Calculated properties

We ran PET-OMat-S (machine-learned potential) on B$_{7}$NSb$_{6}$ (I$\bar{4}$m2) and found that its lowest Γ-point phonon frequency excluding acoustic modes (imaginary reported as negative) is -566.8 cm^-1.
When HgHF (P4/nmm) is calculated with GAM, the lowest Γ-point phonon frequency excluding acoustic modes (imaginary reported as negative) is -960.5 cm^-1.
When CrMnF$_{6}$ (R$\bar{3}$) is calculated with PET-OMat-S (machine-learned potential), the lowest Γ-point phonon frequency excluding acoustic modes (imaginary reported as negative) is -455.7 cm^-1.
When Al$_{3}$Ga$_{3}$P$_{2}$Sb$_{4}$ (Cm) is calculated with PET-OMAD-S (machine-learned potential), the lowest Γ-point phonon frequency excluding acoustic modes (imaginary reported as negative) is 50.70 cm^-1.
We ran SevenNet-0 (machine-learned potential) on RhW$_{5}$ (P4/mmm) and found that its lowest Γ-point phonon frequency excluding acoustic modes (imaginary reported as negative) is 62.75 cm^-1.
We ran vdW-DF on NiAl$_{3}$ (nickel trialuminide) (Pmmm) (under biaxial strain of -1.6% in the (001) plane) and found that its lowest Γ-point phonon frequency excluding acoustic modes (imaginary reported as negative) is 105.9 cm^-1.
When Ag$_{2}$MgF$_{12}$ (P$\bar{4}$m2) is calculated with SevenNet-l3i5+D3(BJ) (machine-learned potential) (remark: doubtful: it relaxed to a cell whose proportions differ from the given one's by over 8%), the lowest Γ-point phonon frequency excluding acoustic modes (imaginary reported as negative) is -142.4 cm^-1.
When Sr$_{3}$Bi$_{2}$ (tristrontium dibismuthide) (R$\bar{3}$) is calculated with PET-MAD-S 1.6 (machine-learned potential), the lowest Γ-point phonon frequency excluding acoustic modes (imaginary reported as negative) is 50.20 cm^-1.
We ran PET-OMAD-S (machine-learned potential) on ZnIn$_{4}$S$_{3}$ (P2/c) and found that its lowest Γ-point phonon frequency excluding acoustic modes (imaginary reported as negative) is 35.18 cm^-1.
We ran r²SCAN on Ni$_{7}$LuCa$_{2}$P$_{3}$ (I$\bar{4}$m2) and found that its lowest Γ-point phonon frequency excluding acoustic modes (imaginary reported as negative) is 77.73 cm^-1.
When Pd$_{4}$Sr$_{2}$As$_{3}$Sb (P$\bar{4}$m2) is calculated with PET-MAD-S 1.6 (machine-learned potential), the lowest Γ-point phonon frequency excluding acoustic modes (imaginary reported as negative) is 37.54 cm^-1.
When Cu$_{11}$Ir (C2/m) is calculated with GGA-PBEsol, the lowest Γ-point phonon frequency excluding acoustic modes (imaginary reported as negative) is 98.79 cm^-1.